First-principles data

Compound	Symmetry	Case	Functional	Result
LuAuIn	P31m	cadmium replacing gold (next to 3 In and 6 Lu), 1/9 substitution	optPBE-vdW	D(E) averaged from about 0.4 eV below to about 0.4 eV above EF 0.327 states/eV per atom
SrLa₃Rh₈	R3m	neutral missing rhodium atom (site 1 of 4), periodic cell with 36 atoms	r2SCAN	D(E) averaged from about 0.4 eV below to about 0.4 eV above EF 0.694 states/eV per atom
L10 MnPd	P4/mmm	germanium replacing palladium, 1/16 substitution	PBEsol	D(E) averaged from about 0.4 eV below to about 0.4 eV above EF 0.521 states/eV per atom; total spin magnetic moment of the cell 0.000 μB; largest atomic spin magnetic moment 3.636 μB
C15 NbCo₂	Fd3̄m	magnesium replacing niobium, 1/8 substitution	PBEsol	D(E) averaged from about 0.4 eV below to about 0.4 eV above EF 1.448 states/eV per atom; spin polarization around the Fermi energy -7.51 %; total spin magnetic moment of the cell 3.941 μB; largest atomic spin magnetic moment 0.264 μB
YZrN₂	P4/mmm	indium replacing yttrium, 1/8 substitution	HSE06	D(E) averaged from about 0.4 eV below to about 0.4 eV above EF 0.180 states/eV per atom
NbMoS₂Se₂	Pm	neutral missing sulfur atom (site 3 of 4), periodic cell with 24 atoms	r2SCAN	D(E) averaged from about 0.4 eV below to about 0.4 eV above EF 0.481 states/eV per atom
Co₃Se₄	C2/m	-	r2SCAN	D(E) averaged from about 0.4 eV below to about 0.4 eV above EF 0.393 states/eV per atom; spin polarization around the Fermi energy -14.18 %; shear modulus (VRH average) 45.40 GPa; VRH Young's modulus 110.0 GPa; largest atomic spin magnetic moment 1.964 μB; isotropic Poisson ratio (VRH) 0.211
NpSi2	C2/c	-	HSE06	D(E) averaged from about 0.4 eV below to about 0.4 eV above EF 0.472 states/eV per atom; largest atomic spin magnetic moment 3.562 μB
PtPdSn₄	P4/mmm	-	LDA	D(E) averaged from about 0.4 eV below to about 0.4 eV above EF 0.393 states/eV per atom
Zr3Ti2Pt	Cmmm	-	r2SCAN	D(E) averaged from about 0.4 eV below to about 0.4 eV above EF 1.108 states/eV per atom; alloy formation enthalpy from the Cmmm parent compounds Ti₅Pt and Zr₅Pt 10.60 meV atom⁻¹
FePtPd2Ni4	Pmmm	Ga substituting for Ni (next to 4 Ni, 4 Pd and 4 Pt), 1 in 16	r2SCAN	D(E) averaged from about 0.4 eV below to about 0.4 eV above EF 0.839 states/eV per atom; spin polarization around the Fermi energy -64.17 %; largest atomic spin magnetic moment 3.312 μB
SrPd₄Al₈	C2/m	-	HSE06	D(E) averaged from about 0.4 eV below to about 0.4 eV above EF 0.235 states/eV per atom